Calculations on orthorhombic NdBO3 with r²SCAN yield a mean linear thermal expansion at 300 K in the full quasi-harmonic approximation by r2SCAN of 12.7 10⁻⁶/K and a share of the positive part of the expansion at 300 K that modes with a negative Grüneisen parameter cancel, by r2SCAN of 0.0 %.